Ca3RhIn (Fmmm)
functional: r²SCAN
plasma frequency ω_p: 3.81 eV
RMS Fermi velocity: 5.05 ×10⁵ m/s
product of electrical resistivity ρ and carrier mean free path λ: 18.5 ×10⁻¹⁶ Ω m²
lowest free-carrier plasma energy: 2.86 eV
highest plasma frequency ω_p in any direction: 5.18 eV
figure of merit ρλ along the optimal transport axis: 11.4 ×10⁻¹⁶ Ω m²

In₅ZnS₈ (F-43m, #216)
functional: r²SCAN
plasma frequency ω_p: 2.91 eV
RMS Fermi velocity: 6.00 ×10⁵ m/s
product of electrical resistivity ρ and carrier mean free path λ: 35.4 ×10⁻¹⁶ Ω m²

CrV₂Ge (P4₂/mmc, #131)
functional: r²SCAN
plasma frequency ω_p: 2.13 eV
RMS Fermi velocity: 2.06 ×10⁵ m/s
product of electrical resistivity ρ and carrier mean free path λ: 24.1 ×10⁻¹⁶ Ω m²
lowest free-carrier plasma energy: 2.12 eV
highest plasma frequency ω_p in any direction: 2.16 eV
figure of merit ρλ along the optimal transport axis: 23.0 ×10⁻¹⁶ Ω m²

Mo₄W₅V (P4/mmm, #123)
functional: r²SCAN
plasma frequency ω_p: 6.25 eV
RMS Fermi velocity: 7.19 ×10⁵ m/s
product of electrical resistivity ρ and carrier mean free path λ: 9.89 ×10⁻¹⁶ Ω m²
lowest free-carrier plasma energy: 5.86 eV
highest plasma frequency ω_p in any direction: 6.43 eV
figure of merit ρλ along the optimal transport axis: 9.42 ×10⁻¹⁶ Ω m²

ZnNi₅Te (P4/mmm, #123)
functional: r²SCAN
plasma frequency ω_p: 2.23 eV
RMS Fermi velocity: 2.56 ×10⁵ m/s
product of electrical resistivity ρ and carrier mean free path λ: 29.3 ×10⁻¹⁶ Ω m²
lowest free-carrier plasma energy: 2.05 eV
highest plasma frequency ω_p in any direction: 2.54 eV
figure of merit ρλ along the optimal transport axis: 27.2 ×10⁻¹⁶ Ω m²

TaTiB₂ (Amm2, #38)
functional: r²SCAN
plasma frequency ω_p: 4.99 eV
RMS Fermi velocity: 5.33 ×10⁵ m/s
product of electrical resistivity ρ and carrier mean free path λ: 11.1 ×10⁻¹⁶ Ω m²
lowest free-carrier plasma energy: 3.81 eV
highest plasma frequency ω_p in any direction: 6.69 eV
figure of merit ρλ along the optimal transport axis: 6.43 ×10⁻¹⁶ Ω m²

Sn₂InY₂ (P4/mbm, #127)
functional: r²SCAN
plasma frequency ω_p: 3.49 eV
RMS Fermi velocity: 5.17 ×10⁵ m/s
product of electrical resistivity ρ and carrier mean free path λ: 21.7 ×10⁻¹⁶ Ω m²

Sn₆NiTm₂ (Cmmm, #65)
functional: r²SCAN
plasma frequency ω_p: 4.60 eV
RMS Fermi velocity: 7.93 ×10⁵ m/s
product of electrical resistivity ρ and carrier mean free path λ: 19.3 ×10⁻¹⁶ Ω m²
lowest free-carrier plasma energy: 2.75 eV
highest plasma frequency ω_p in any direction: 5.58 eV
figure of merit ρλ along the optimal transport axis: 13.3 ×10⁻¹⁶ Ω m²